compound, symmetry, functional, plasma frequency [eV], rms Fermi velocity [×10⁵ m/s], resistivity times mean free path [×10⁻¹⁶ Ω m²], lowest plasma frequency [eV], highest plasma frequency [eV], resistivity times mean free path along best axis [×10⁻¹⁶ Ω m²]
La4AgAl3, P4/mmm, DFT-r2SCAN, 2.88, 3.97, 28.6, 2.74, 2.95, 26.4
In4Rb, No. 139, DFT-r2SCAN, 4.47, 9.07, 23.3, 2.64, 5.14, 18.0
TlBi2, P6/mmm, r2SCAN+rVV10, 7.77, 12.5, 10.5, 7.23, 8.74, 8.58
CuCaBaSi3, No. 69, DFT-r2SCAN, 1.71, 4.18, 73.1, 1.35, 1.94, 57.3
Rh3HfY2, No. 164, DFT-r2SCAN, 4.81, 5.43, 12.6, 4.67, 4.87, 12.2
HfZrZn17, R3m, DFT-r2SCAN, 3.90, 6.38, 22.2, 3.67, 4.33, 19.3
BaAg4In2, I4/mcm, DFT-r2SCAN, 4.47, 6.09, 16.2, 4.01, 5.27, 11.4
Co4Nb3B7, No. 63, DFT-r2SCAN, 2.23, 2.19, 23.7, 1.98, 2.61, 17.8
Sn5PTe4, No. 44, r2SCAN+rVV10, 3.37, 6.15, 28.4, 3.23, 3.56, 25.0
Cu2Se2H, No. 12, r2SCAN+rVV10, 2.42, 2.86, 25.6, 2.00, 2.89, 19.6
RuNi3La2P4, No. 115, DFT-r2SCAN, 2.94, 4.12, 26.8, 2.34, 3.20, 22.5
Ga3NiSr4, No. 25, DFT-r2SCAN, 2.62, 3.25, 24.9, 1.84, 3.05, 19.6